First-principles data

Calculations on a neutral vacancy on the Si sublattice (V_Si) in Y₃Rh₉Sn₃Si₂ (P-62m) (34-atom cell, from the pure elements) with r²SCAN yield an E_f of 3.20 eV.
With PET-MAD-S 1.6 (machine-learned potential), we obtain for In₂Se (P-3m1) a heat of formation of -0.40 eV/atom.